{"compound": "Ba3Ti2InO9", "space_group": "P-3m1", "system": "neutral B at an interstitial site, cell size N_atoms = 30", "method": "BLYP", "density of states N(E) averaged over approximately E_F ± 0.4 eV [states/eV per atom]": 0.085}